## aluminum nitride, substitutional Si impurity at the Al site neighboring a substitutional Ti impurity at the Al site, charge -1, spin 3/2, about C1 symmetry, nucleus: Al with 4 N at 1.82 to 1.91 Å, 3.32 Å from the atom with the most spin
r2SCAN on HSE06 geometries results
remark: the isotropic part lacks core polarization
²⁷Al Fermi contact coupling A_iso: 9.60 MHz
²⁷Al dipolar hyperfine coupling b (A_∥ = a_iso + 2b): 0.42 MHz

## niobium (Im3̄m), Ca in solid solution
PBEsol on r2SCAN geometries results
remark: the same calculation in r2SCAN missed its lab check on differences between solutes
equilibrium activation enthalpy of vacancy-assisted diffusion, with its most stable site as the zero of energy: 2.81 eV